Computed values

formula, symmetry, case, measured, theory, remark, specific surface energy [J/m²]
Ga2AlNP2, Imm2, "(100)-oriented surface, 7.2 Å film", -, PBE, doubtful: it includes the strain energy of another functional's geometry, 0.76
h-MgO, P63/mmc, "(10-10) surface, 9.1 Å film", MgO (Fm-3m): mean surface energy 1 J/m² (298 K), PET-OMAD-S (machine-learned potential), -, 1.18
Ga3P2As, I-4m2, "(100)-oriented surface, 7.8 Å film", -, MS2, doubtful: it includes the strain energy of another functional's geometry, 0.80
TiTaSi4, P21/m, "(010)-oriented surface, 5.3 Å film", -, PET-OMAD-S (machine-learned potential), -, 1.84